Within vdW-DF3-opt1, Y2HfGa5 (I4mm) is found to have a density of states within about 0.2 eV of the Fermi level of 0.488 states/eV per atom. Ni4HgSb (C2/m) was studied in r2SCAN+rVV10, where its density of states within about 0.2 eV of the Fermi level equals 0.666 states/eV per atom. Within LDA, Zr5Hg (P4/mmm) is found to have a density of states within about 0.2 eV of the Fermi level of 1.022 states/eV per atom. Mo2RuRh3Si2 (I4mm) ([110] axis strained uniaxially by -2.4%) was studied in LDA (VWN), where its density of states within about 0.2 eV of the Fermi level equals 0.445 states/eV per atom. ZrTa (P4/nmm) (using the ZrMo cell parameters) was studied in rev-vdW-DF2, where its density of states within about 0.2 eV of the Fermi level equals 1.269 states/eV per atom and its mean Fermi velocity equals 4.308 10⁵ m/s. Within vdW-DF-C09, Ba2MgCd3Ge4 (C222) (remark: doubtful) is found to have a density of states within about 0.2 eV of the Fermi level of 0.329 states/eV per atom. Sr2CaMg3 (P4/mmm) was studied in HSE06, where its density of states within about 0.2 eV of the Fermi level equals 0.718 states/eV per atom. Mo3Co3Al2 (R32) (at 4 GPa) was studied in r2SCAN+rVV10, where its density of states within about 0.2 eV of the Fermi level equals 0.825 states/eV per atom.